Calculated properties

- GeSe2 in P41212, +3% shear strain between [100] and [001]: r2SCAN CBM effective mass 0.58 mₑ
- tetragonal Sr2AgCuS2F2 in P-4m2, No. 115: TASK CBM effective mass 0.49 mₑ
- Li8TeSe3O16 in P2: PBEsol CBM effective mass 0.76 mₑ
- rhombohedral Sr2BiI in R-3m, No. 166: r2SCAN CBM effective mass 0.39 mₑ
- triclinic Li2ZnBr2I2 in P1, No. 1, +2% uniaxial strain parallel to [010]: PBEsol CBM effective mass 0.36 mₑ
- Al5As4Sb in I-4, +0.75% uniaxial strain along [001]: HSE06 (remark: doubtful) CBM effective mass 0.31 mₑ
- monoclinic Bi2GaS4Cl in C2/m, No. 12, under 1.5 GPa pressure: PBEsol (remark: doubtful: it relaxed to a cell whose proportions differ from the given one's by over 8%) CBM effective mass 0.25 mₑ
- SiH3BrClF in Pnma: HSE06+D3(BJ) (remark: doubtful) CBM effective mass 2.83 mₑ
- monoclinic GaI2 in Cm, No. 8: LDA CBM effective mass 1.09 mₑ
- monoclinic Ba2BiTaO6, (010) biaxial strain, ε = +3%: r2SCAN CBM effective mass 0.52 mₑ
- monoclinic Ga2AlN3 in Cm, No. 8: PBEsol CBM effective mass 0.22 mₑ
- orthorhombic CN in Pnnm, No. 58: HSE12s (remark: doubtful: the k-points may have missed a band edge, or a crossing of bands) CBM effective mass 1.00 mₑ
- C9H11ClN2O in P-1, at 1.5 GPa: HSE06+D3 (remark: doubtful: the cell may not be fully relaxed) CBM effective mass 4.51 mₑ
- rhombohedral Zn4Be3S6Se in R3m, No. 160: PBEsol (remark: doubtful) CBM effective mass 0.42 mₑ
- SrSnS2 in Pmc21: HSE06 CBM effective mass 0.12 mₑ
- Pb7SnS8 in Fm-3m: mBJ CBM effective mass 0.21 mₑ
- tetragonal CdTe in P4_2/mnm, No. 136: r2SCAN CBM effective mass 0.10 mₑ [lab value: CdTe (zincblende, F-43m): electron mass 0.1 m_e (300 K)]
- monoclinic Y2O3 in C2/m, +4.5% biaxial strain in the (010) plane: r2SCAN CBM effective mass 1.15 mₑ
- monoclinic ordered RbTe0.75Se0.25 in Pm, No. 6, (001) biaxial strain, ε = -1.5%: rMS-RPBEl CBM effective mass 1.00 mₑ
- monoclinic ordered GeSe0.75Te0.25 in Pm, No. 6, +0.8% uniaxial strain parallel to [010]: optPBE-vdW (remark: doubtful) CBM effective mass 0.31 mₑ
- CsIn4I5 in R-3m: r2SCAN CBM effective mass 0.41 mₑ
- AsOF in P21: rVV10 CBM effective mass 1.15 mₑ
- monoclinic C2H6Cd in P2_1/c, No. 14: HSE06+D3 CBM effective mass 0.86 mₑ
- trigonal KIrTe2 in P-3m1, No. 164: PBEsol CBM effective mass 0.27 mₑ